When Si substituting for Al in GaAlN2 in I-42d (1 in 8) is calculated with PBE, the unit-cell edge length a is 4.480 Å, the cell length c is 8.927 Å, the doped-site bond distance d$_{avg}$, averaged over the 4 nearest neighbours is 1.793 Å and the change in average atomic volume is 0.027 %.